Simulation summary

compound, symmetry, system, theory, result
Ag₂CuSnTe₄, I4̄2m, "(100) slab, film 9.2 angstroms in thickness", DFT-PBEsol, mean nearest-neighbour (NN) spacing 2.630 Å; slab thickness d between the centres of the outermost atoms 9.210 Å; minimum distance between any two atoms 2.564 Å
BaRhCu₂, R3m, "(112̄0) slab, film 4.3 angstroms in thickness", DFT-r2SCAN, mean nearest-neighbour (NN) spacing 2.510 Å; slab thickness d between the centres of the outermost atoms 2.482 Å; minimum distance between any two atoms 2.406 Å
Ga3PAs2, Cc, "(010) surface, 17.8 Å film", DFT-HSE06, mean nearest-neighbour (NN) spacing 2.388 Å; slab thickness d between the centres of the outermost atoms 16.36 Å; minimum distance between any two atoms 2.328 Å
ScAu₅, P6̄2m, "(101̄0) slab, film 4.3 angstroms in thickness", DFT-r2SCAN, mean nearest-neighbour (NN) spacing 2.815 Å; slab thickness d between the centres of the outermost atoms 2.968 Å; minimum distance between any two atoms 2.788 Å
Cs₅CuBi₂, R3̄m, "(112̄0) slab, film 6.4 angstroms in thickness", DFT-HSE06, mean nearest-neighbour (NN) spacing 3.241 Å; slab thickness d between the centres of the outermost atoms 4.020 Å; minimum distance between any two atoms 2.586 Å
ZrTiSn, I4/mmm, "(100) slab, film 7.9 angstroms in thickness", DFT-PBEsol, mean nearest-neighbour (NN) spacing 2.819 Å; slab thickness d between the centres of the outermost atoms 6.513 Å; minimum distance between any two atoms 2.676 Å
GdCuOSe, P4/nmm, "(100) surface, 5.8 Å film", DFT-PBEsol, mean nearest-neighbour (NN) spacing 2.263 Å; slab thickness d between the centres of the outermost atoms 4.359 Å; minimum distance between any two atoms 2.147 Å
SrZn, -, "thin film exposing the (001) face, thickness ≈ 12 Å, Cd substituted for the outermost Zn", DFT-PBEsol, mean nearest-neighbour (NN) spacing 2.962 Å; separation of the outermost nuclei along the surface normal 10.80 Å; separation between a replacement atom and the closest atom in the rest of the thin film 2.699 Å
RuCo4Al5, -, "(101) film, about 11 Å thick ({510} on the underlying cubic axes), with Ti for the outermost Al", DFT-PBEsol, mean nearest-neighbour (NN) spacing 2.417 Å; separation of the outermost nuclei along the surface normal 10.71 Å; separation between a replacement atom and the closest atom in the rest of the thin film 2.305 Å
Co₆Ga₅Ge, Cmmm, "(010) slab, film 18.1 angstroms in thickness", DFT-PBEsol, mean nearest-neighbour (NN) spacing 2.420 Å; slab thickness d between the centres of the outermost atoms 16.68 Å; minimum distance between any two atoms 2.321 Å
Ru₂Rh₃Pt₄, C2/m, "(100) slab, film 5.5 angstroms in thickness", DFT-r2SCAN, mean nearest-neighbour (NN) spacing 2.602 Å; slab thickness d between the centres of the outermost atoms 4.654 Å; minimum distance between any two atoms 2.561 Å
Y₂NiZnO₆, R3̄, "(112̄0) slab, film 8.1 angstroms in thickness", DFT-HSE06, mean nearest-neighbour (NN) spacing 1.930 Å; slab thickness d between the centres of the outermost atoms 7.315 Å; minimum distance between any two atoms 1.772 Å
ordered Sc₀.₅In₀.₂₅Al₀.₂₅N, P4mm, "(110) slab, film 4.5 angstroms in thickness", DFT-HSE06, mean nearest-neighbour (NN) spacing 2.058 Å; slab thickness d between the centres of the outermost atoms 2.452 Å; minimum distance between any two atoms 1.933 Å
SrAgCu₂Sb₂, P3̄m1, "(101̄0) slab, film 7.6 angstroms in thickness", DFT-r2SCAN, mean nearest-neighbour (NN) spacing 2.633 Å; slab thickness d between the centres of the outermost atoms 7.191 Å; minimum distance between any two atoms 2.454 Å
Mg₂MnGaN₄, Pmn2₁, "(110) slab, film 8.5 angstroms in thickness", DFT-HSE06, mean nearest-neighbour (NN) spacing 1.844 Å; slab thickness d between the centres of the outermost atoms 7.548 Å; minimum distance between any two atoms 1.669 Å
Sc4Ge2O, I4/mmm, "(100) surface, 6.2 Å film", DFT-r2SCAN, mean nearest-neighbour (NN) spacing 2.431 Å; slab thickness d between the centres of the outermost atoms 4.523 Å; minimum distance between any two atoms 2.075 Å
LaY₂Sc₂, P4/mbm, "(101) slab, film 11.5 angstroms in thickness", DFT-r2SCAN, mean nearest-neighbour (NN) spacing 3.237 Å; slab thickness d between the centres of the outermost atoms 10.85 Å; minimum distance between any two atoms 3.066 Å
Au2Cu3In, P-62m, "(10-10) surface, 8.5 Å film", DFT-r2SCAN, mean nearest-neighbour (NN) spacing 2.558 Å; slab thickness d between the centres of the outermost atoms 7.122 Å; minimum distance between any two atoms 2.514 Å
V₅Ge, Cmmm, "(010) slab, film 12.2 angstroms in thickness", DFT-r2SCAN, mean nearest-neighbour (NN) spacing 2.540 Å; slab thickness d between the centres of the outermost atoms 10.27 Å; minimum distance between any two atoms 2.445 Å
CdSnO₃, R3c, "(112̄0) slab, film 8.3 angstroms in thickness", DFT-HSE06, mean nearest-neighbour (NN) spacing 2.045 Å; slab thickness d between the centres of the outermost atoms 7.391 Å; minimum distance between any two atoms 1.956 Å
Ca₃Pt₂Au, Cmmm, "(100) slab, film 7.4 angstroms in thickness", DFT-r2SCAN, mean nearest-neighbour (NN) spacing 2.958 Å; slab thickness d between the centres of the outermost atoms 5.269 Å; minimum distance between any two atoms 2.897 Å
Hf₂NbVN₄, Cm, "(010) slab, film 6.2 angstroms in thickness", DFT-r2SCAN, mean nearest-neighbour (NN) spacing 2.024 Å; slab thickness d between the centres of the outermost atoms 4.835 Å; minimum distance between any two atoms 1.851 Å
Cs₂SnHg₂Te₄, C2/m, "(100) slab, film 8.1 angstroms in thickness", DFT-HSE06, mean nearest-neighbour (NN) spacing 3.065 Å; slab thickness d between the centres of the outermost atoms 6.869 Å; minimum distance between any two atoms 2.752 Å
HfAgCuIn, F4̄3m, "(110) slab, film 13.8 angstroms in thickness", DFT-r2SCAN, mean nearest-neighbour (NN) spacing 2.736 Å